Calculations on LaGeBi (Cmcm) with r2SCAN+rVV10 yield a ΔE_f of -0.84 eV/atom. Calculations on BaSrH3 (Pm-3m) with BEEF-vdW yield a ΔE_f of -0.33 eV/atom. Calculations on DyMgIn (P-62m) with r2SCAN meta-GGA yield a mean atomic volume of 25.2 Å³ per atom. With HSE06 hybrid DFT, we obtain for YZn2SbO6 (R3) a computed minimum direct band gap of 4.32 eV, a ρ of 6.10 g/cm^3 and an E_hull (compound itself excluded from the hull) of 50 meV per atom. Calculations on CsBiF4 (P2_1) with rev-vdW-DF2 yield a mean atomic volume of 20.9 Å³ per atom. With r2SCAN meta-GGA, we obtain for TaP (I41md) a ΔE_f of -1.03 eV/atom. With r2SCAN+rVV10, we obtain for Hf3Hg2B4 (P-3m1) a mean atomic volume of 13.5 Å³ per atom. With r2SCAN+rVV10, we obtain for PdGe2Se4 (P2/m) a magnetic moment per atom of 0.00 μB per atom.